Calculated properties

With r²SCAN, we obtain for the (100) surface of TiScN (Pnma) (5.3-Å-thick slab) (remark: doubtful: the cells may differ in a second way, such as a distortion that only some of them made, so their differences needn't come from the stated change) a D(E) averaged from about 0.2 eV below to about 0.2 eV above E_F of 0.842 states/eV per atom.
With GGA-PBEsol, we obtain for the (100) surface of Al4RuMo (Cmmm) (4.5-Å-thick slab) a D(E) averaged from about 0.2 eV below to about 0.2 eV above E_F of 0.889 states/eV per atom.